Computed values

According to rev-vdW-DF2, a Se_Te center in trigonal Te in P3₂21 (1/27 substitution) has a calculated gap between the highest occupied and lowest unoccupied levels of 0.020 eV.

At the HSE06 level, NbOCl3 in P-421m shows a calculated largest Eg near the Fermi energy of 4.068 eV and a calculated gap between the highest occupied and lowest unoccupied levels of 4.068 eV.

At the PBE level, a Ru_Pt⁰ center in cubic Ru₃Pt in Pm3̄m (supercell of 32 atoms) shows a mean density of states in a window of roughly ±0.4 eV centred on EF of 1.034 states/eV per atom.

According to PBE+D3(BJ), the (100) facet of tetragonal NaAg₂SbS₄ in I4̄2m (d_slab = 9.1 Å) (remark: doubtful: it includes the strain energy of another functional's geometry) has a surface formation energy of 0.52 J/m^2.

According to LDA, an Al_Sn center (next to 6 Ag and 3 Sc) in trigonal ScAgSn in P31m (1/9 substitution) has a mean density of states in a window of roughly ±0.4 eV centred on EF of 0.359 states/eV per atom.

At the PBEsol level, Cs2CdHgBr6 in P-3m1 (remark: doubtful) shows an orientationally averaged effective hole mass (harmonic average) of 0.918 m_0.

At the PBE level, the (100) facet of orthorhombic ordered Ta₀.₅Nb₀.₅N in Imm2 (d_slab = 7.4 Å) shows a surface formation energy of 2.94 J/m^2.

At the PBE+D3(BJ) level, rhombohedral Zn₂PI in R3m shows a lowest zone-center optical phonon frequency (negative if imaginary) of 45.55 cm^-1.

According to PBE, the (001) facet of tetragonal WGe₂ in I4/mmm (d_slab = 8.2 Å) has a mean density of states in a window of roughly ±0.2 eV centred on EF of 0.678 states/eV per atom.

At the LDA level, the (112̄0) facet of rhombohedral ordered Ga₀.₅Al₀.₅Sb in R3m (d_slab = 4.3 Å) shows an electron affinity χ of 4.01 eV.

At the r2SCAN+rVV10 level, a Ge_In center in orthorhombic Ag₆InSn in Pmm2 (1/4 substitution) shows a substitutional energy of 0.42 eV.

According to PBEsol, rhombohedral Nb₃V₃As₂ in R32 has a mean density of states in a window of roughly ±0.4 eV centred on EF of 0.663 states/eV per atom and a ΔH_mix relative to V₃As (Pm3̄n) and Nb₃As (Pm3̄n) of 54.68 meV per atom.

According to PBEsol, Ta3NbO10 in P1 (remark: doubtful) has a CBM effective mass of 3.06 m_0.

At the WC level, a S_N center (next to 3 Mo and 3 Nb) in hexagonal Nb₂MoN₃ in P6̄m2 (1/12 substitution) shows a mean density of states in a window of roughly ±0.4 eV centred on EF of 0.340 states/eV per atom.

According to PBEsol, an I_Br⁰ center in orthorhombic CsCaI₂Br in Pmmm (supercell of 30 atoms) has an average outward breathing displacement of the defect's nearest neighbours of 0.110 Å and a maximum change in position of a host atom of 0.110 Å.

According to PBE, a Pᵢ⁰ center in alpha-CdP₂ (supercell of 24 atoms) (remark: doubtful) has a net magnetic moment of the simulation cell (spin only) of 0.332 Bohr magnetons and a largest on-site spin moment of 0.060 Bohr magnetons.